{"compound": "Au3AsS3", "space_group": "R3c", "system": "zinc on the arsenic site, 1 in 4", "method": "PBEsol", "remark": "doubtful", "total magnetic moment per cell [Bohr magnetons]": 0.022, "largest atomic spin magnetic moment [Bohr magnetons]": 0.001}
{"compound": "TiGeO4", "space_group": "Pnc2", "system": "bismuth on the titanium site, 1 in 4", "method": "PBE", "remark": "doubtful", "total magnetic moment per cell [Bohr magnetons]": 0.151, "largest atomic spin magnetic moment [Bohr magnetons]": 0.028}
{"compound": "ordered Al0.5Ga0.5N", "space_group": "Cm", "system": "neutral hydrogen in an interstitial position, under -1% of biaxial strain in the (11-20) plane, 32-atom cell", "method": "r²SCAN+D4", "total magnetic moment per cell [Bohr magnetons]": 0.997, "largest atomic spin magnetic moment [Bohr magnetons]": 0.093}
{"compound": "TiVP4O14", "space_group": "P1", "system": "neutral oxygen interstitial, 40-atom cell", "method": "PBE", "total magnetic moment per cell [Bohr magnetons]": 2, "largest atomic spin magnetic moment [Bohr magnetons]": 0.772}
{"compound": "MoSSe", "system": "chlorine on the selenium site in a sheet, 12.5% Cl", "method": "LDA", "total magnetic moment per cell [Bohr magnetons]": 0.968, "largest atomic spin magnetic moment [Bohr magnetons]": 0.593}
{"compound": "TiPtSi", "space_group": "I-4m2", "system": "neutral platinum-on-titanium antisite, under -0.8% of biaxial strain in the (001) plane (on the ordered crystal's own axes), 24-atom cell", "method": "HSE06", "remark": "doubtful", "total magnetic moment per cell [Bohr magnetons]": 2, "largest atomic spin magnetic moment [Bohr magnetons]": 0.525}
{"compound": "cadmium dichloride", "space_group": "P-4m2", "system": "indium on the cadmium site, 1 in 8", "method": "r²SCAN+D3(BJ)", "total magnetic moment per cell [Bohr magnetons]": 1, "largest atomic spin magnetic moment [Bohr magnetons]": 0.251}
{"compound": "willemite-II Si3N4", "space_group": "I-43d", "system": "O substituting for N, 6.25% O", "method": "HSEsol", "remark": "doubtful", "total magnetic moment per cell [Bohr magnetons]": 0.000, "largest atomic spin magnetic moment [Bohr magnetons]": 0.000}
{"compound": "ordered Mg0.8Zn0.2O", "space_group": "R-3m", "system": "neutral zinc-site vacancy, 40-atom cell", "method": "r2SCAN", "remark": "doubtful: two programs disagree under PBEsol", "total magnetic moment per cell [Bohr magnetons]": 2, "largest atomic spin magnetic moment [Bohr magnetons]": 0.218}
{"compound": "Si6CN7", "space_group": "Pm", "system": "far pair", "method": "PBE+D3", "total magnetic moment per cell [Bohr magnetons]": 2, "largest atomic spin magnetic moment [Bohr magnetons]": 0.848}
{"compound": "sinoite (disilicon dinitride oxide)", "system": "phosphorus on the oxygen site, 1 in 6", "method": "revPBE", "total magnetic moment per cell [Bohr magnetons]": 1, "largest atomic spin magnetic moment [Bohr magnetons]": 0.777}
{"compound": "NaLaScNbO6", "space_group": "C2/m", "system": "barium on the lanthanum site, 1 in 4", "method": "PBE", "total magnetic moment per cell [Bohr magnetons]": 0.998, "largest atomic spin magnetic moment [Bohr magnetons]": 0.174}